Simulation summary

| compound | case | method | remark | change in E_ads with respect to the pristine surface (positive = less strongly bound) [eV] |
|---|---|---|---|---|
| HCOOH adsorbed on Ru(0001) precovered with 1.3 chd per nm² | 1.59 nm² cell, chd: 1,3-cyclohexadiene | rev-vdW-DF2 | this method missed its lab check on clean surfaces; the search may have missed a lower arrangement of the layer; the clean surface's cell may differ in width | 0.07 |